First-principles data

DFT-r2SCAN run on CoAg (P-3m1) finished: density of states within about 0.4 eV of the Fermi energy = 0.681 states/eV per atom, spin polarization near EF = -63.13 %, maximum site-projected spin moment = 2.100 Bohr magnetons
DFT-HSE06 run on cubic perovskite BaNbO3 (remark: doubtful) finished: density of states within about 0.4 eV of the Fermi energy = 0.249 states/eV per atom
DFT-HSE06 run on Al1 Fe4 Hf4 In3 Ir2 Rh2 (Fmm2, no. 42) (remark: doubtful) finished: calculated bandgap = 0.64 eV
DFT-HSE06 run on Cs1 In1 P2 Zn1 (C2/m, no. 12) finished: calculated bandgap = 1.59 eV
AM05 run on Al2 Ga2 In3 P7 (R3m, no. 160), neutral missing phosphorus atom (v_P) (site 5 of 7), 42 atoms per supercell finished: calculated E_LUMO − E_HOMO = 0.000 eV
PET-OMat-S (machine-learned potential) run on Ni6 Ru1 Zn1 (P4/mmm, no. 123), neutral missing ruthenium atom (v_Ru), 32-atom supercell, referenced to the pure elements finished: defect formation enthalpy ΔHf = 1.05 eV
DFT-r2SCAN run on Cd6 S7 Zn1 (F222, no. 22), gallium-for-cadmium substitution (Ga_Cd) (site 1 of 3), on 1 of 12 sublattice sites finished: length of lattice vector a = 5.797 angstrom, unit-cell edge length b = 5.782 angstrom, unit-cell parameter c = 40.71 angstrom, average distance from the impurity site to the 4 nearest atoms = 2.365 angstrom, atomic volume change ΔΩ/Ω0 = -0.456 %
DD-RSH-CAM run on Cs3Cl2Br (P-3m1), Se substituting for Br, 1 in 4 (remark: doubtful) finished: calculated largest eigenvalue gap in the neighborhood of the Fermi level = 3.734 eV
GAM run on Ba1 Co1 O6 Sr1 U1 (F-43m, no. 216) finished: maximum site-projected spin moment = 2.586 Bohr magnetons
DFT (LDA) run on Fe5 Si1 (P4/mmm, no. 123) finished: density of states within about 0.4 eV of the Fermi energy = 1.079 states/eV per atom, spin polarization near EF = 33.53 %, maximum site-projected spin moment = 2.203 Bohr magnetons
DFT-HSE06 run on Al4 Nb1 Zr1 (F-43m, no. 216), scandium-for-zirconium substitution (Sc_Zr), on 1 of 4 sublattice sites finished: density of states within about 0.4 eV of the Fermi energy = 0.299 states/eV per atom
DFT (LDA) run on Ag1 Ga4 Ge3 Sr2 (C222, no. 21), arsenic-for-germanium substitution (As_Ge) (4-fold site), on 1 of 9 sublattice sites finished: density of states within about 0.4 eV of the Fermi energy = 0.336 states/eV per atom
mBEEF run on Cd2 Hg1 Mg2 Te5 (Cm, no. 8), phosphorus-for-tellurium substitution (P_Te) (next to 2 Hg and 2 Mg), on 1 of 15 sublattice sites (remark: doubtful: it includes the strain energy of another functional's geometry) finished: substitution energy E_sub = 1.86 eV
BEEF-vdW run on Bi3 C6 N12 Y1 (R3, no. 146) (remark: doubtful: it includes the strain energy of another functional's geometry) finished: energy relative to the composition-weighted average of Y2C3N6 and Bi2C3N6 in their R-3c forms = -2.064 meV/atom
DFT (LDA) run on As4 B1 Ga7 Sb4 (Amm2, no. 38) (remark: doubtful: it includes the strain energy of another functional's geometry) finished: ΔEf = -0.12 eV/atom
DFT-PBEsol run on Nb2 Ta6 Ti1 (P-3m1, no. 164), manganese-for-niobium substitution (Mn_Nb), on 1 of 8 sublattice sites finished: density of states within about 0.4 eV of the Fermi energy = 1.331 states/eV per atom
DFT-PBEsol run on Dy1 Ga4 Ti2 (I4/mmm, no. 139) finished: calculated bandgap = 0.00 eV
MS-PBEl run on Au9 Cu1 In2 (P4/mmm, no. 123), neutral gold self-interstitial (Au_i), 24 atoms per supercell finished: density of states within about 0.4 eV of the Fermi energy = 0.305 states/eV per atom
DFT-HSE06 run on Ag2 Ba3 Sn2, (001)-oriented film, thickness t ≈ 8 Å (ordered-cell indices) finished: density of states within about 0.2 eV of the Fermi energy = 0.617 states/eV per atom
DFT-r2SCAN run on WAs2 (tungsten diarsenide) (Cmc21, no. 36), (010) surface plane, t_film = 17.6 Å finished: E_surf = 1.08 J m-2
DFT-HSE06 run on Be1 Hg1 S2 (I-42d, no. 122), (110) surface plane, t_film = 5.8 Å finished: IP = 6.81 eV
DFT-PBEsol run on Ga1 Mn1 Pd2 (I4/mmm, no. 139) finished: density of states within about 0.2 eV of the Fermi energy = 0.329 states/eV per atom, mean carrier speed at the Fermi energy = 5.594 10⁵ m/s, spin polarization near EF = -10.27 %, shear modulus (VRH average) = 59.99 GPa, VRH Young's modulus = 161.0 GPa, elastic stiffness coefficient c11 = 210.7 GPa
MACE-MPA-0 (machine-learned potential) run on Al1 La1 Zn1 (C2/m, no. 12) finished: ΔEf = -0.44 eV/atom
DSH run on In4Sn3O12 (P1) finished: 50th-percentile optical transition energy = 11.03 eV